Simulation summary

| formula | symmetry | theory | remark | result |
|---|---|---|---|---|
| rhombohedral InGeTe | #166 | HSE06+D3 | without scattering by electrons, k-mesh untested | lattice thermal conductivity along a at 300 K by the Boltzmann equation in HSE06 12.98 W/(m K); lattice thermal conductivity along b at 300 K by the Boltzmann equation in HSE06 12.98 W/(m K); lattice thermal conductivity along c at 300 K by the Boltzmann equation in HSE06 3.15 W/(m K); lattice thermal conductivity in its best direction at 300 K by the Boltzmann equation in HSE06 12.98 W/(m K); mean lattice thermal conductivity with one isotope of each element at 300 K by the Boltzmann equation in HSE06 10.24 W/(m K) |
| Ir2InB2 | I4/mmm | r2SCAN | - | net magnetic moment 0.00 μB per atom |